Computed values

hexagonal Ti2SnN (#194); r2SCAN; density: 6.54 g/cm³; energy above competing phases: 9 meV/atom; cohesive energy: 5.51 eV/atom; states at Fermi level: 0.72 per eV per atom